{"compound": "zinc-blende indium phosphide", "system": "P_In center, charge +1, spin 1/2, about C3v symmetry, nucleus: In with 4 P at 2.54 to 2.65 Å, 4.8 Å from the atom with the most spin, mean of 6 alike", "method": "PBEsol on HSE06 geometries", "remark": "its structure isn't quite that of the measured centre; the isotropic part lacks core polarization", "¹¹⁵In isotropic hyperfine constant [MHz]": -8.89, "b(¹¹⁵In) (A∥ = a + 2b) [MHz]": -0.72}
{"compound": "bixbyite indium oxide", "system": "Ga_In-F_i associate, charge 0, spin 1/2, on the In site with 6 O at a mean 2.18 Å, about C1 symmetry, nucleus: In with 6 O at 2.13 to 2.24 Å, 3.47 Å from the atom with the most spin", "method": "PBEsol on HSE06 geometries", "remark": "the isotropic part lacks core polarization", "¹¹⁵In isotropic hyperfine constant [MHz]": -25.1, "b(¹¹⁵In) (A∥ = a + 2b) [MHz]": -0.71}
{"compound": "monoclinic IGZO", "space_group": "P2/m", "system": "V_O center, Ga and Zn ordered in rows, charge +1, spin 1/2, on the O site with 3 In and 1 Zn at a mean 2.12 Å, about Cs symmetry, nucleus: In with 5 O at 2.12 to 2.20 Å, with the most spin", "method": "PBEsol on HSE06 geometries", "remark": "this charge is never the stable one; the isotropic part lacks core polarization", "¹¹⁵In isotropic hyperfine constant [MHz]": 965, "b(¹¹⁵In) (A∥ = a + 2b) [MHz]": 22.1}